Within DFT-HSE06, InAl2B2As5 (P1) is found to have a calculated maximum bandgap in the neighbourhood of the Fermi energy of 0.871 eV and a calculated ε(lowest unoccupied) − ε(highest occupied) of 0.871 eV.
A Pb-on-Mg substitution in cubic Mg2Si (1 out of 16) was studied in PBE0-1/3, where its calculated maximum bandgap in the neighbourhood of the Fermi energy equals 0.708 eV and its calculated ε(lowest unoccupied) − ε(highest occupied) equals 0.708 eV. In the lab, undoped Mg2Si (antifluorite, Fm-3m) shows a band gap of 0.77 eV (0 K, indirect).